Simulation summary

Calculations on silver (111) on tungsten disilicide (101) (molybdenum disilicide type) with r2SCAN+rVV10 yield an ideal work of separation (W_sep) of 2.31 J/m^2, a work of adhesion Wad (at most 2γ_metal) of 2.31 J/m^2, an equilibrium wetting angle θeq of 30 degrees and an interface spacing of 2.08 Å.
With r2SCAN+rVV10 with HSE06 band edges, we obtain for Fddd TiSi2(001) on P63/m Ba4Ta2O9(0001) (remark: this method failed a lab check: a barrier's change between two metals on one substrate) an electron Schottky barrier of 4.65 eV and a hole Schottky barrier of 0.95 eV.
Calculations on Sn substituting for Si at the β-Si3N4/Si(111) interface (1.95×10¹⁴/cm²) with r²SCAN (remark: a nearly equal site gives another shift; an idealized interface; this method failed its lab check) yield a site energy w.r.t. the main interface site (substitutional, bulk-like Si) of 0.43 eV, a relative energy ΔE (Si site, Si atomic layer 6, main interface site = 0) of 0.35 eV, an energy for Si-site substitution in the third atomic layer of Si with respect to the main interfacial site of 0.00 eV, a dopant energy on the Si lattice site in the second Si atomic layer from the interface, relative to the primary interface site of 0.39 eV, a total energy with the impurity replacing Si in the first atomic layer of Si minus that with it at the main interface site of 0.09 eV and an E_bulk − E_interface for a substitutional dopant on the Si site of β-Si3N4, with E_interface taken at the main interface site of 3.76 eV.
With r2SCAN+rVV10 with HSE06 band edges, we obtain for monolayer GaTe on Os(0001) (remark: this method failed a lab check: a barrier's change between two contacts, against spectra) an electron Schottky barrier of 0.794 eV and a hole Schottky barrier of 1.328 eV.